First-principles data

1. H-terminated 4H-SiC(0001) (one H per surface Si atom), etch step (*C)3SiH + F(g) → (*C)3Si• + HF(g) (F• taking H), 0.98 nm² cell: r²SCAN+rVV10 (remark: on the hexagonally stacked one of this polytype's two terraces) change in outward dipole moment per cell after the reaction step and removal of any gaseous product, relative to the surface before the step -0.01 e Å